Simulation summary

At the r2SCAN level, tungsten on the Co sublattice at the Σ11 (113)[1-10] symmetric tilt grain boundary in fluorite CoSi2 (segregant areal density 1.07 nm^-2) (remark: not checked against measurements) shows a segregation energy from the same sort of site in bulk CoSi2 (negative if bound) at the most stable site of -1.88 eV.